First-principles data

formula & space group & system & method & result \\
\hline
CHf$_3$N$_2$Nb & I4mm & - & PBEsol & C$_{33}$ 423.9 GPa; C$_{44}$ 126.1 GPa; Poisson's ratio from the Hill-averaged bulk and shear moduli 0.278; speed of sound (longitudinal, polycrystalline) 5.739 km s⁻¹; transverse acoustic velocity v$_T$ in polycrystalline form 3.184 km s⁻¹; elastic Debye temperature θ$_D$ 449.4 K \\
GePt$_5$Sc$_2$ & Pbam & Zr at the Sc position (ZrSc), 1 in 8 & r2SCAN+D3(BJ) & density of states within about 0.4 eV of the Fermi energy 0.538 states/eV per atom \\